Crystal & Symmetry & Functional & √⟨v_F²⟩ [10⁵ m/s] & ω$_{p}$,a [eV] & ω$_{p}$,b [eV] & Plasma frequency ω$_{p}$ along c [eV] \\
\hline
Y$_{2}$AgHg & Fm-3m & r2SCAN & 4.87 & 4.38 & 4.38 & 4.38 \\